[DFT (PBE)] Ni3Cu3Sn2 (Pmm2, orthorhombic), +1.2% uniaxial strain along [001]: electronic density of states near the Fermi level (within about 0.2 eV) = 0.559 states/eV per atom, strain energy = 0.539 meV/atom, axial stress under uniaxial loading (tensile positive) = 1.084 GPa
[DFT (LDA)] Co2Pd2SiGe (P3m1, trigonal), -1.5% uniaxial strain along [0001]: electronic density of states near the Fermi level (within about 0.2 eV) = 0.664 states/eV per atom
[revPBE+SOC] CsCl-type CoGa, +1.6% uniaxial strain along [111]: electronic density of states near the Fermi level (within about 0.2 eV) = 0.612 states/eV per atom, ⟨vF⟩ = 2.506 10⁵ m/s
[revTPSS] vanadium diarsenide (P6_222, hexagonal), on the lattice of VSi2: electronic density of states near the Fermi level (within about 0.2 eV) = 0.591 states/eV per atom